{"formula": "AlHS2", "sg": "Pnma", "xc": "PBEsol+D3(BJ)", "computed smallest direct gap [eV]": 3.503}
{"formula": "ordered GaSb0.5As0.5", "sg": "P3m1", "xc": "MACE-MPA-0 (machine-learned potential)", "volume [Å³/atom]": 26.9}
{"formula": "NbS2Te2W", "sg": "P-6m2", "xc": "PBE+D3(BJ)", "volume [Å³/atom]": 21.0}
{"formula": "Fe5Co3Ni2", "sg": "P4/mmm", "xc": "EAM (force field)", "remark": "doubtful: it relaxed to a cell whose proportions differ from the given one's by over 8%", "volume [Å³/atom]": 11.4}
{"formula": "Ag6Au5Sb3", "sg": "P3m1", "xc": "PBEsol", "remark": "doubtful", "density of states within about 0.4 eV of the Fermi level [states/eV per atom]": 0.334}
{"formula": "AgBiCrMoO8", "sg": "I-4", "case": "-2% biaxial strain in the (110) plane", "xc": "PBE", "volume [Å³/atom]": 13.3}
{"formula": "BiSbTe2", "sg": "P3m1", "case": "-2.4% biaxial strain in the (0001) plane", "xc": "PBE+D3", "volume [Å³/atom]": 33.0}
{"formula": "ordered Ge0.375Si0.625", "sg": "Cmm2", "xc": "PBE", "volume [Å³/atom]": 21.7}
{"formula": "Hg2SSe", "sg": "Amm2", "xc": "LDA", "density of states within about 0.2 eV of the Fermi level [states/eV per atom]": 0.414, "mean Fermi velocity [10⁵ m/s]": 5.401}
{"formula": "ordered GaSe0.5S0.5", "case": "two-dimensional structure, -1% biaxial strain in its plane", "xc": "PBE+D3(BJ)", "remark": "doubtful", "ionization energy [eV]": 6.12}
{"formula": "Fe9Ge9SiSm3", "sg": "Cm", "xc": "PBE", "volume [Å³/atom]": 15.5}
{"formula": "In8SSe6W", "sg": "P3m1", "case": "at 0.5 GPa", "xc": "r2SCAN", "density of states within about 0.4 eV of the Fermi level [states/eV per atom]": 0.232}